DFT results

Formula, Case, Method, Remark, Dissociation energy D_0 [eV]
the gas-phase dissociation GaH(PH3)⁺ → GaH⁺ + PH3, -, ωB97M-V//ωB97X-D3(BJ), not checked against measurements, 1.27
the gas-phase dissociation AlPhCl2⁻ → AlPhCl + Cl⁻, -, ωB97M-V//ωB97X-D3(BJ), not checked against measurements, 2.47
gas-phase dissociation ZnMeI⁺ → ZnI⁺ + CH3, -, ωB97M-V//ωB97X-D3(BJ), not checked against measurements, 2.10
unimolecular decomposition CF₃⁻ → F + CF₂⁻ in vacuum, -, ωB97M-V//ωB97X-D3(BJ), not checked against measurements, 5.22
gas-phase dissociation SiH2(NMe2)⁺ → SiH(NMe2)⁺ + H, -, ωB97M-V//ωB97X-D3(BJ), not checked against measurements, 3.94
gas-phase dissociation InH2Me⁻ → InHMe⁻ + H, -, ωB97M-V//ωB97X-D3(BJ), not checked against measurements, 2.17
removal of one neutral H₂O fragment from the free WOCl₄(OH₂)⁻ ion to leave WOCl₄⁻, -, ωB97M-V//ωB97X-D3(BJ), not checked against measurements, 0.45
gas-phase dissociation Ru(CO)2(CNMe)⁺ → Ru(CO)(CNMe)⁺ + CO, CNMe: methyl isocyanide, ωB97M-V//ωB97X-D3(BJ), "not checked against measurements; unsure, as CCSD(T) disagrees", 1.63
gas-phase dissociation ZnMe(NSi2H6)⁻ → ZnMe + NSi2H6⁻, -, ωB97M-V//ωB97X-D3(BJ), not checked against measurements, 1.26
the gas-phase dissociation SnFCl⁻ → SnF + Cl⁻, -, ωB97M-V//ωB97X-D3(BJ), not checked against measurements, 1.79
gas-phase dissociation TiCpBr⁻ → TiCp⁻ + Br, -, ωB97M-V//ωB97X-D3(BJ), not checked against measurements; a ground state's spin is unsure, 4.85
gas-phase elimination of atomic chlorine from GaCl₂(NH₂)⁺ yielding GaCl(NH₂)⁺, -, ωB97M-V//ωB97X-D3(BJ), not checked against measurements, 1.95
unimolecular decomposition OsBr₃⁻ → Br + OsBr₂⁻ in vacuum, -, ωB97M-V//ωB97X-D3(BJ), not checked against measurements, 2.79
gas-phase dissociation Ni(allyl)2⁺ → Ni(allyl) + allyl⁺, -, ωB97M-V//ωB97X-D3(BJ), not checked against measurements; the double hybrid and the other functionals disagree, 3.96
gas-phase dissociation SiCpMe⁺ → SiCp⁺ + CH3, -, ωB97M-V//ωB97X-D3(BJ), not checked against measurements, 0.67
the gas-phase dissociation Mo(CO)2(NO)⁺ → Mo(CO)(NO) + CO⁺, -, ωB97M-V//ωB97X-D3(BJ), not checked against measurements; a ground state's spin is unsure, 9.15
gas-phase dissociation GaMe2(OH)⁺ → GaMe(OH)⁺ + CH3, -, ωB97M-V//ωB97X-D3(BJ), not checked against measurements, 0.73
gas-phase dissociation Rh(C5Me5)(CO)2⁻ → Rh(CO)2⁻ + C5Me5, -, ωB97M-V//ωB97X-D3(BJ), not checked against measurements, 2.12
gas-phase dissociation SnMe(OMe)2⁻ → Sn(OMe)2 + CH3⁻, -, ωB97M-V//ωB97X-D3(BJ), not checked against measurements, 3.18
gas-phase reaction GaI₃⁻ → GaI₂ + I⁻, -, ωB97M-V//ωB97X-D3(BJ), not checked against measurements, 1.94
splitting of ZnF(OH)⁺ in vacuum into neutral ZnF and the OH cation, -, ωB97M-V//ωB97X-D3(BJ), not checked against measurements, 5.72
gas-phase dissociation Hthd⁺ → (CH3)2CC(OH)CHC(O)C(CH3)3⁺ (rearranged) + CH3, "parent molecule: 2,2,6,6-tetramethyl-3,5-heptanedione (enol)", ωB97M-V//ωB97X-D3(BJ), not checked against measurements, 0.49
the gas-phase dissociation Co(MeCp)⁻ → Co + MeCp⁻, -, ωB97M-V//ωB97X-D3(BJ), "not checked against measurements; unsure, as CCSD(T) disagrees", 1.96
gas-phase dissociation NHiPr⁻ → (CH3)2CNH + H⁻, parent molecule: isopropylaminyl radical, ωB97M-V//ωB97X-D3(BJ), not checked against measurements, 0.89